Simulation summary

ScLiOS (P21/c) by r²SCAN -> energy of formation -2.6 eV/atom
CrNi3Rh12 (P4/mmm) by r²SCAN -> energy of formation 0.0 eV/atom